DFT (PBEsol) predicts that monoclinic Lu₃Sb₂Se₂Y (space group Cm) (remark: without LO-TO splitting) has a top zone-centre optical mode of 188 cm-1.
DFT (PBEsol) predicts that NaBiTi2O6 (space group Pmm2) (remark: doubtful: it relaxed to a cell whose proportions differ from the given one's by over 8%) has an average electron effective mass of 1.13 m₀.
HSE06 hybrid DFT gives cubic Cu₄LaPd (space group F4̄3m) a lowest zone-centre optic mode frequency (negative when imaginary) of 77.06 cm-1.
DD-RSH-CAM gives rhombohedral Li₇O₆Ta (space group R3) (-2.25% (112̄0) biaxial strain, out-of-plane dimension fixed) a calculated minimum vertical band gap of 8.377 eV.
PET-OMAD-S+D3(BJ) (machine-learned potential) gives trigonal Ca₂Cl₂S (space group P3̄m1) an elastic stiffness constant C44 of 15.24 GPa and a Hill-averaged Poisson ratio of 0.258.
r2SCAN meta-GGA predicts that Cu2ZnSnSe3Te (space group Cm) (remark: without LO-TO splitting) has a top zone-centre optical mode of 220 cm-1.
DFT (PBEsol) gives rhombohedral GdO₂Sc (space group R3̄m) a lattice constant a of 3.599 angstrom, a length of lattice vector c of 18.15 angstrom, a mass per unit volume of 5.730 g/cc, a mean nearest-neighbor separation of 2.072 angstrom, a minimum first-shell coordination distance d_min of Gd of 2.322 angstrom and a longest Gd bond length in the first coordination shell of 2.322 angstrom.
PET-OMat-S+D3(BJ) (machine-learned potential) gives RbSnAs (space group P3m1) a bulk elastic modulus of 27 GPa.
HSE06 hybrid DFT gives orthorhombic CuSiY (space group Cmcm) an electronic DOS in a window of about ±0.4 eV centered on the Fermi energy of 0.264 states/eV per atom.
r²SCAN+D4 gives CaCu2SiSe4 (space group I-42m) an average electron effective mass of 0.18 m₀.
PET-OMat-S (machine-learned potential) gives orthorhombic MoPt₂ (space group Immm) (+1.6% (100) biaxial strain, out-of-plane dimension fixed) an E_strain of 14.54 meV/atom and an average of the two in-plane principal stresses (tension taken as positive) of 9.155 GPa.
HSE06 hybrid DFT gives In2Al5Sb4As3 (space group R3m) (at 2 GPa) (remark: without LO-TO splitting) a top zone-centre optical mode of 384 cm-1.
PBEsol+D3(BJ) gives KCuGaBO4 (space group I-4) (remark: doubtful: it includes the strain energy of another functional's geometry) a formation enthalpy of -1.66 eV/atom.
GFN1-xTB (tight binding) predicts that AlB3N4 (space group P-4m2) (+1.5% uniaxial strain along [110]) has a mean atomic volume of 7.2 A^3/atom.
WC predicts that Rh2CuAl4 (space group P4/mmm) (remark: doubtful: it includes the strain energy of another functional's geometry) has a formation enthalpy of -0.64 eV/atom.
DFT-LDA gives cubic RuV₂W (space group Fm3̄m) (at a pressure of 3 GPa) an electronic DOS in a window of about ±0.2 eV centered on the Fermi energy of 0.591 states/eV per atom and an average electron speed at the Fermi level of 3.107 10⁵ m/s.
DFT-LDA gives rhombohedral Ge₂NiY (space group R3̄m) a formation enthalpy of -0.75 eV/atom.
HSE06 hybrid DFT gives tetragonal Mg₂MoPt₃ (space group P4/mmm) (remark: without LO-TO splitting) a top zone-centre optical mode of 305 cm-1.
HISS predicts that tetragonal Cs₂KRbSe₂ (space group P4̄m2) has a calculated E_gap of 2.93 eV.
DFT (PBEsol) gives monoclinic Cu₂S₃SeSiZn (space group Cm) (remark: doubtful) a relative permittivity ε_r (electronic contribution, averaged over directions) of 8.308 and a static refractive index n(0) averaged over directions of 2.882.
SevenNet-0 (machine-learned potential) predicts that Ag2ZnPbS4 (space group I-4) has a Hill shear modulus of 6.54 GPa, a Young's modulus E in the Hill approximation of 18.86 GPa, an elastic stiffness constant C11 of 57.76 GPa, an elastic stiffness constant C12 of 52.40 GPa, an elastic stiffness constant C13 of 52.31 GPa and an elastic stiffness constant C33 of 65.28 GPa.
HISS gives rhombohedral KScSe₂ (space group R3̄m) (in the KScS₂ lattice) a calculated E_gap of 2.39 eV.
HSE06 hybrid DFT gives Pb3SnTe4 (space group R-3m) (remark: doubtful) a hole effective mass (harmonic mean over directions) of 0.105 m₀.
DFT (PBEsol) gives orthorhombic AuCuLa₂ (space group Amm2) (remark: doubtful) an electron-phonon coupling constant λ of 0.670.